Simulation summary

We ran transition-state theory on r²SCAN+rVV10 on the reaction Hf(OtBu)4 → C16H35HfO4* + H* (by C-H scission; Hf(OtBu)4 = tetrakis(tert-butoxo)hafnium) at a full inhibitor layer of acetylacetone (enol) (bound by Hacac → C5H7O2* + ½ H2; 2.5 per nm²), less one molecule per cell, on bare Ru(0001) (1.57 nm² cell, gas at 10 Pa) (remark: not checked against measurements; assumes that the H is carried off; with estimated vibrations) and found that its common logarithm of the net per-site reaction rate in s⁻¹ at 150 °C, competition from other reactions ignored is -0.6, its common logarithm of the net per-site reaction rate in s⁻¹ at 250 °C, competition from other reactions ignored is -1.6 and its common logarithm of the net per-site reaction rate in s⁻¹ at 350 °C, competition from other reactions ignored is -2.2.
We ran transition-state theory on optB88-vdW//r²SCAN+rVV10 on the reaction Hf(MeCp)2Me(OMe) → Hf(MeCp)2(OMe)* + Me* (Hf(MeCp)2Me(OMe) = methoxo(methyl)bis(methylcyclopentadienyl)hafnium) at a full inhibitor layer of butylphosphonic acid (bound by BuPO3H2 → PC4H10O3* + ½ H2; 5.4 per nm²) on bare copper(111) (surface cell area 1.48 nm², p = 10 Pa) (remark: not checked against measurements; a product has no bond to the surface, and might desorb; a surface atom is drawn up, over an unknown barrier; from a constrained structure, not a true saddle; the inhibitors move aside, over an unknown barrier; the product can fall back, so it assumes a further step that takes 1 s; the top may be a constrained point on the way into the layer; with estimated vibrations) and found that its common logarithm of the net per-site reaction rate in s⁻¹ at 150 °C, competition from other reactions ignored is -36.7, its common logarithm of the net per-site reaction rate in s⁻¹ at 250 °C, competition from other reactions ignored is -32.6 and its common logarithm of the net per-site reaction rate in s⁻¹ at 350 °C, competition from other reactions ignored is -29.8.
We ran transition-state theory on ωB97M-V//r²SCAN+rVV10 on the reaction Hf(NEtMe)4 → HfC12H32N4(H)* (in which the surface's O-H bond parts, with what it took from the surface in brackets; Hf(NEtMe)4 = tetrakis(ethylmethylamido)hafnium) at a full inhibitor layer of aniline (bound by aniline + OH* → C6H6N* + H2O; 4.2 per nm²) on amorphous HfO2 with 6.7 OH per nm² (1.19 nm² cell, gas at 10 Pa) (remark: not checked against measurements; a product has no bond to the surface, and might desorb; a surface atom is drawn up, over an unknown barrier; an unconfirmed saddle; crowded by its periodic images; one patch of a glass that a learned potential made; the product can fall back, so it assumes a further step that takes 1 s; with estimated vibrations) and found that its common logarithm of the net per-site reaction rate in s⁻¹ at 150 °C, competition from other reactions ignored is -32.5, its common logarithm of the net per-site reaction rate in s⁻¹ at 250 °C, competition from other reactions ignored is -30.2 and its common logarithm of the net per-site reaction rate in s⁻¹ at 350 °C, competition from other reactions ignored is -28.6.
When the reaction MoCl5 → MoCl4* + Cl* at a full inhibitor layer of aniline (bound by aniline → C6H6N* + ½ H2; 2.0 per nm²) on bare tungsten(110) (surface cell area 1.48 nm², p = 10 Pa) is calculated with transition-state theory on r²SCAN+rVV10 (remark: not checked against measurements; an unconfirmed saddle; other bonds change too; with estimated vibrations), the common logarithm of the net per-site reaction rate in s⁻¹ at 250 °C, competition from other reactions ignored is 4.1, the common logarithm of the net per-site reaction rate in s⁻¹ at 400 °C, competition from other reactions ignored is 4.1 and the common logarithm of the net per-site reaction rate in s⁻¹ at 550 °C, competition from other reactions ignored is 4.0.
We ran transition-state theory on rev-vdW-DF2//r²SCAN+rVV10 on the reaction Si-H* + HfCl4 → Si-Cl* + HfHCl3 on Si-H-terminated α-cristobalite SiO2(101) (4.9 groups/nm²) (surface cell area 1.63 nm², p = 10 Pa) (remark: this method missed its lab check on sticking probabilities) and found that its common logarithm of the net per-site reaction rate in s⁻¹ at 150 °C, competition from other reactions ignored is -10.8, its common logarithm of the net per-site reaction rate in s⁻¹ at 250 °C, competition from other reactions ignored is -8.9, its common logarithm of the net per-site reaction rate in s⁻¹ at 350 °C, competition from other reactions ignored is -7.5 and its common logarithm of the net per-site reaction rate in s⁻¹ at 450 °C, competition from other reactions ignored is -6.5.
When the reaction Ru(CO)3(dmbd·H)* + H2 → RuH(CO)3(dmbd·H)* + H* (with that H on an atom that held the fragment) on amorphous Ta2O5 with 4.7 OH per nm², carrying the product of O-H* + Ru(dmbd)(CO)3 → O-Ru(CO)3(dmbd·H)* (1.27 nm² cell, gas at 10 Pa) is calculated with transition-state theory on r²SCAN+rVV10 (remark: not checked against measurements; a by-product's leaving isn't counted; a product has no bond to the surface, and might desorb; one patch of a glass that a learned potential made; other bonds change too; the precursor's own reaction is doubtful; the product can fall back, so it assumes a further step that takes 1 s; the saddle may be that of another motion; the slab has a lower form; with estimated vibrations), the common logarithm of the net per-site reaction rate in s⁻¹ at 150 °C, competition from other reactions ignored is -11.0, the common logarithm of the net per-site reaction rate in s⁻¹ at 250 °C, competition from other reactions ignored is -11.0, the common logarithm of the net per-site reaction rate in s⁻¹ at 350 °C, competition from other reactions ignored is -11.0 and the common logarithm of the net per-site reaction rate in s⁻¹ at 450 °C, competition from other reactions ignored is -11.0.
When the reaction [C2H3O2]* + Hf(OiPr)4 → OiPr* + [C2H3O2]Hf(OiPr)3 (Hf(OiPr)4 = tetraisopropoxohafnium) at a full inhibitor layer of acetic acid (bound by AcOH + NH2* → C2H3O2* + NH3; 4.3 per nm²), less one molecule per cell, on amorphous Si3N4 film surface with NH2 and NH site densities of 4.3 and 4.3 nm⁻², respectively (surface cell area 1.16 nm², p = 10 Pa) is calculated with transition-state theory on ωB97M-V//r²SCAN+rVV10 (remark: not checked against measurements; crowded by its periodic images; from a constrained structure, not a true saddle; its edge-sharing tetrahedra may be unusually reactive; one patch of a glass that a learned potential made; the slab has a lower form; with estimated vibrations), the common logarithm of the net per-site reaction rate in s⁻¹ at 150 °C, competition from other reactions ignored is -11.9, the common logarithm of the net per-site reaction rate in s⁻¹ at 250 °C, competition from other reactions ignored is -10.8 and the common logarithm of the net per-site reaction rate in s⁻¹ at 350 °C, competition from other reactions ignored is -10.1.
We ran transition-state theory on rev-vdW-DF2//r²SCAN+rVV10 on the reaction O-H* + MoCl5 → O-MoCl4* + HCl at a full inhibitor layer of pyrrole (bound by pyrrole + OH* → C4H4N* + H2O; 2.7 per nm²), less one molecule per cell, on amorphous Al2O3 with 7.2 OH/nm² (surface cell area 1.11 nm², p = 10 Pa) (remark: not checked against measurements; an unconfirmed saddle; one patch of a glass that a learned potential made; the separated products may be too high; the slab has a lower form; with estimated vibrations) and found that its common logarithm of the net per-site reaction rate in s⁻¹ at 250 °C, competition from other reactions ignored is 4.0, its common logarithm of the net per-site reaction rate in s⁻¹ at 400 °C, competition from other reactions ignored is 3.7 and its common logarithm of the net per-site reaction rate in s⁻¹ at 550 °C, competition from other reactions ignored is 3.0.
When the reaction Ru(acac)3 → Ru(acac)2* + acac* (Ru(acac)3 = tris(acetylacetonato)ruthenium) on amorphous TiO2 with 4.1 OH/nm² (surface cell area 1.46 nm², p = 10 Pa) is calculated with transition-state theory on optB88-vdW//r²SCAN+rVV10 (remark: r2SCAN+rVV10 missed its lab check on sticking probabilities; a lower, reacted state exists; one patch of a glass that a learned potential made; the product can fall back, so it assumes a further step that takes 1 s; with estimated vibrations), the common logarithm of the net per-site reaction rate in s⁻¹ at 150 °C, competition from other reactions ignored is -7.0, the common logarithm of the net per-site reaction rate in s⁻¹ at 250 °C, competition from other reactions ignored is -7.0, the common logarithm of the net per-site reaction rate in s⁻¹ at 350 °C, competition from other reactions ignored is -8.6 and the common logarithm of the net per-site reaction rate in s⁻¹ at 450 °C, competition from other reactions ignored is -9.8.
When the reaction BuSH → SBu* + H* (by S-H scission; BuSH = butanethiol) on clean (001) surface of C54-TiSi2 (surface cell area 1.57 nm², p = 10 Pa) is calculated with transition-state theory on r²SCAN+rVV10 (remark: this method missed its lab check on sticking probabilities; assumes that the H is carried off; the slab has a lower form), the common logarithm of the net per-site reaction rate in s⁻¹ at 150 °C, competition from other reactions ignored is 4.4, the common logarithm of the net per-site reaction rate in s⁻¹ at 250 °C, competition from other reactions ignored is 4.4, the common logarithm of the net per-site reaction rate in s⁻¹ at 350 °C, competition from other reactions ignored is 4.3 and the common logarithm of the net per-site reaction rate in s⁻¹ at 450 °C, competition from other reactions ignored is 4.3.
We ran transition-state theory on optB88-vdW//r²SCAN+rVV10 on the reaction [C5H14NSi]* + GaMe3 → Me* + [C5H14NSi]GaMe2* (GaMe3 = trimethylgallium) at a full inhibitor layer of (dimethylamino)trimethylsilane (bound by SiMe3(NMe2) → SiC5H14N* + ½ H2; 2.0 per nm²) on bare molybdenum(110) (surface cell area 1.54 nm², p = 10 Pa) (remark: not checked against measurements; from a constrained structure, not a true saddle; the product can fall back, so it assumes a further step that takes 1 s; with estimated vibrations) and found that its common logarithm of the net per-site reaction rate in s⁻¹ at 150 °C, competition from other reactions ignored is -16.5, its common logarithm of the net per-site reaction rate in s⁻¹ at 250 °C, competition from other reactions ignored is -16.1 and its common logarithm of the net per-site reaction rate in s⁻¹ at 350 °C, competition from other reactions ignored is -15.8.
When the reaction [C2H3O2]* + Ru(EtCp)2 → EtCp* + [C2H3O2]Ru(EtCp) (Ru(EtCp)2 = bis(ethylcyclopentadienyl)ruthenium) at a full inhibitor layer of acetic acid (bound by AcOH + OH* → C2H3O2* + H2O; 3.4 per nm²) on amorphous WO3 with 4.1 OH/nm² (model of the native oxide on W) (surface cell area 1.46 nm², p = 10 Pa) is calculated with transition-state theory on r²SCAN+rVV10 (remark: not checked against measurements; from a constrained structure, not a true saddle; one patch of a glass that a learned potential made; with estimated vibrations), the common logarithm of the net per-site reaction rate in s⁻¹ at 150 °C, competition from other reactions ignored is -34.7, the common logarithm of the net per-site reaction rate in s⁻¹ at 250 °C, competition from other reactions ignored is -27.4 and the common logarithm of the net per-site reaction rate in s⁻¹ at 350 °C, competition from other reactions ignored is -22.5.
We ran transition-state theory on HSE06-D3(BJ)//r²SCAN+rVV10 on the reaction Si-H* + HfCl4 → Si-Cl* + HfHCl3 at a full inhibitor layer of butylphosphonic acid (bound by BuPO3H2 + H* → PC4H10O3* + H2; 5.1 per nm²) on H-terminated Si(100)-(2×1), one H per surface dimer atom (surface cell area 1.18 nm², p = 10 Pa) (remark: not checked against measurements; no saddle was found; the products lie above the transition state; with estimated vibrations) and found that its common logarithm of the net per-site reaction rate in s⁻¹ at 150 °C, competition from other reactions ignored is -25.6, its common logarithm of the net per-site reaction rate in s⁻¹ at 250 °C, competition from other reactions ignored is -19.8 and its common logarithm of the net per-site reaction rate in s⁻¹ at 350 °C, competition from other reactions ignored is -15.9.
When the reaction Ru(tmm)(CO)3 → Ru(tmm)(CO)2* + CO* (Ru(tmm)(CO)3 = tricarbonyl(trimethylenemethane)ruthenium) at a full inhibitor layer of ethanethiol (bound by EtSH → C2H5S* + ½ H2; 5.0 per nm²), less one molecule per cell, on TiN (100), bare (surface cell area 1.78 nm², p = 10 Pa) is calculated with transition-state theory on rev-vdW-DF2//r²SCAN+rVV10 (remark: not checked against measurements; a higher saddle may lie on the way; from a constrained structure, not a true saddle; with estimated vibrations), the common logarithm of the net per-site reaction rate in s⁻¹ at 150 °C, competition from other reactions ignored is -19.5, the common logarithm of the net per-site reaction rate in s⁻¹ at 250 °C, competition from other reactions ignored is -16.3 and the common logarithm of the net per-site reaction rate in s⁻¹ at 350 °C, competition from other reactions ignored is -14.0.